When potassium interstitial in amorphous SnO$_{2}$ (charge +1, mean over cells' lowest sites) is calculated with r²SCAN (remark: this method missed its lab check; a learned potential made the glass), the separation of the potassium atom from its closest neighbor is 2.48 Å.